DFT results

According to HSE06, a neutral Ge antisite on the Pt site (5-fold site) in La2Pt3InGe4 (P-4m2) (supercell of 30 atoms) has a D(E) averaged from about 0.4 eV below to about 0.4 eV above EF of 0.228 states/eV per atom.
According to r²SCAN, Cd substituting for Ga (site 2 of 2) in VFe4Ga3 (I4/mmm) (1 in 15) (remark: doubtful) has a D(E) averaged from about 0.4 eV below to about 0.4 eV above EF of 0.795 states/eV per atom, a spin polarization near the Fermi level of -47.35 %, a total spin magnetic moment of the cell of 33.7 Bohr magnetons and a largest atomic spin magnetic moment of 2.167 Bohr magnetons.
According to PBEsol, a neutral Zn antisite on the Te site in La5Zn2Te (I4/mcm) (supercell of 32 atoms) has a D(E) averaged from about 0.4 eV below to about 0.4 eV above EF of 1.209 states/eV per atom.
At the PBEsol level, W substituting for Co in B2 CoSi (6.25% W-doped) shows a D(E) averaged from about 0.4 eV below to about 0.4 eV above EF of 0.629 states/eV per atom, a spin polarization near the Fermi level of -26.47 %, a total spin magnetic moment of the cell of 6.981 Bohr magnetons and a largest atomic spin magnetic moment of 0.781 Bohr magnetons.
At the HSE06 level, Sb substituting for Se in TiSnS3Se (Imm2) (substitution level 1/6) shows a D(E) averaged from about 0.4 eV below to about 0.4 eV above EF of 0.143 states/eV per atom.
According to r2SCAN+SOC, cubic antiperovskite PdCu3N has a D(E) averaged from about 0.4 eV below to about 0.4 eV above EF of 0.111 states/eV per atom.
According to r²SCAN, a neutral H self-interstitial in H6Cu3NiO6Cl2 (R-3m) (supercell of 36 atoms) has a D(E) averaged from about 0.4 eV below to about 0.4 eV above EF of 0.107 states/eV per atom, a spin polarization near the Fermi level of -48.96 %, a total spin magnetic moment of the cell of 9 Bohr magnetons and a largest atomic spin magnetic moment of 1.694 Bohr magnetons.
At the HISS+SOC level, YPtSi (Pnma) shows a D(E) averaged from about 0.4 eV below to about 0.4 eV above EF of 0.291 states/eV per atom.
According to r²SCAN, NbAu2 (P6/mmm) has a D(E) averaged from about 0.4 eV below to about 0.4 eV above EF of 0.345 states/eV per atom.
According to HSEsol, Cr substituting for Co in TaCo2 (Fd-3m) (1 in 16) (remark: doubtful: the cell isn't fully relaxed) has a D(E) averaged from about 0.4 eV below to about 0.4 eV above EF of 0.547 states/eV per atom, a spin polarization near the Fermi level of 33.46 %, a total spin magnetic moment of the cell of 32.22 Bohr magnetons and a largest atomic spin magnetic moment of 2.169 Bohr magnetons.
According to PBEsol, a neutral missing Co atom in MnIr2Co (P4/mmm) (supercell of 32 atoms) (remark: doubtful) has a D(E) averaged from about 0.4 eV below to about 0.4 eV above EF of 1.086 states/eV per atom, a spin polarization near the Fermi level of 36.76 %, a total spin magnetic moment of the cell of 15.86 Bohr magnetons and a largest atomic spin magnetic moment of 2.512 Bohr magnetons.
According to HSE06, La5Ge2Sb (Fmmm) has a D(E) averaged from about 0.4 eV below to about 0.4 eV above EF of 0.941 states/eV per atom.
At the PBEsol level, Fe3W (Pm-3m) shows a D(E) averaged from about 0.4 eV below to about 0.4 eV above EF of 1.112 states/eV per atom, a spin polarization near the Fermi level of -30.14 %, a largest atomic spin magnetic moment of 0.651 Bohr magnetons, a magneto-crystalline anisotropy energy per atom (positive values indicate an easy axis) of 0.000 meV atom⁻¹, a MAE density (easy axis if positive) of 0.000 MJ/m³ and a local orbital moment on the most magnetic species of 0.030 Bohr magnetons.
According to r2SCAN+SOC, BaRh2SnAs (I4mm) has a D(E) averaged from about 0.4 eV below to about 0.4 eV above EF of 0.470 states/eV per atom.
According to OFR2, a neutral interstitial H atom in Ti2Te (I4/mmm) (supercell of 27 atoms) has a D(E) averaged from about 0.4 eV below to about 0.4 eV above EF of 0.850 states/eV per atom.
At the r2SCAN+rVV10 level, BaNiGe (Cmce) shows a D(E) averaged from about 0.4 eV below to about 0.4 eV above EF of 0.691 states/eV per atom.